## La2MgAg3In4 (P-4m2)
r2SCAN results
nearest neighbours (Ag–In): 2.67 Å
nearest neighbours (Mg–In): 2.83 Å
nearest neighbours (La–Ag): 3.48 Å

## Sr3Sn2Bi4 (C2/c)
r2SCAN+rVV10 results
nearest neighbours (Sn–Sn): 2.95 Å
nearest neighbours (Sn–Bi): 2.96 Å
nearest neighbours (Sr–Bi): 3.30 Å

## rubidium yttrium plutonium telluride Rb₃Y₂PuTe₆ (No. 12)
r2SCAN+rVV10 results
nearest neighbours (Y–Te): 3.11 Å
nearest neighbours (Pu–Te): 3.15 Å
nearest neighbours (Rb–Te): 3.59 Å

## Nb3RhC (Cmcm)
r2SCAN results
nearest neighbours (Nb–C): 2.16 Å
nearest neighbours (Nb–Rh): 2.69 Å

## magnesium indium germanide Mg₆In₅Ge (No. 10)
r2SCAN results
nearest neighbours (Mg–Ge): 3.04 Å
nearest neighbours (Mg–In): 3.07 Å

## barium lead telluride Ba₃PbTe₄ (No. 47)
r2SCAN+rVV10 results
nearest neighbours (Pb–Te): 3.36 Å
nearest neighbours (Ba–Te): 3.42 Å

## intermetallic Ag₅InSn (No. 15)
r2SCAN results
nearest neighbours (Ag–Ag): 2.85 Å
nearest neighbours (Ag–In): 2.85 Å
nearest neighbours (Ag–Sn): 2.85 Å

## nickel palladium neptunium oxide Ni₂PdNpO₈ (No. 65)
r2SCAN+U results
nearest neighbours (Pd–O): 1.94 Å
nearest neighbours (Ni–O): 1.96 Å
nearest neighbours (Np–O): 1.99 Å

## sodium copper indium chloride NaCuInCl₆ (No. 5)
r2SCAN+rVV10 results
nearest neighbours (Cu–Cl): 2.32 Å
nearest neighbours (In–Cl): 2.45 Å
nearest neighbours (Na–Cl): 2.75 Å

## hafnium ruthenium germanide Hf₄Ru₇Ge₆ (No. 229)
r2SCAN results
nearest neighbours (Ru–Ge): 2.50 Å
nearest neighbours (Hf–Ru): 2.87 Å

## manganese chromium tin oxide Mn₃Cr₃Sn₂O₁₆ (No. 8)
r2SCAN+U results
nearest neighbours (Cr–O): 1.85 Å
nearest neighbours (Mn–O): 1.88 Å
nearest neighbours (Sn–O): 2.02 Å

## rock-salt HgPo
r2SCAN+rVV10 results
nearest neighbours (Hg–Po): 3.10 Å